Compound, Symmetry, System, Method, Result
rhombohedral Li₂BiSbO₆, #146, (0001)-plane biaxial strain: -0.8%, PET-OMAD-S (machine-learned potential), strain energy 1.292 meV atom⁻¹; average of the two in-plane principal stresses (tension taken as positive) -2.148 GPa
tetragonal Sr₂ZrVO₆, #123, (001)-plane biaxial strain: +4.5%, PET-OMat-S (machine-learned potential), strain energy 45.60 meV atom⁻¹; average of the two in-plane principal stresses (tension taken as positive) 11.04 GPa
hexagonal TiNbCo₆, #187, [0001]–[11̄00] shear strain: +2.25%, MACE-MPA-0 (machine-learned potential), strain energy 1.119 meV atom⁻¹; shear stress 1.316 GPa
Si, Pm-3m, +2% biaxial strain in the (111) plane, PET-OMAD-S (machine-learned potential), strain energy 3.517 meV atom⁻¹; average of the two in-plane principal stresses (tension taken as positive) 1.911 GPa
HfPtSi, Pnma, +0.5% biaxial strain in the (001) plane, DFT (PBEsol), strain energy 0.900 meV atom⁻¹; average of the two in-plane principal stresses (tension taken as positive) 1.816 GPa
CoNi2Al3, P4/mmm, "+2% biaxial strain in the (001) plane, other dimensions held", EAM (force field), strain energy 9.736 meV atom⁻¹; average of the two in-plane principal stresses (tension taken as positive) 6.546 GPa
zinc-blende gallium mononitride, -, "(001) plane strained biaxially by +1.5%, remaining dimensions unchanged", DFT (PBE), strain energy 6.138 meV atom⁻¹; average of the two in-plane principal stresses (tension taken as positive) 5.398 GPa
Sn7Si, Cm, -1.5% biaxial strain in the (001) plane, PET-MAD-S 1.6 (machine-learned potential), strain energy 3.695 meV atom⁻¹; average of the two in-plane principal stresses (tension taken as positive) -1.211 GPa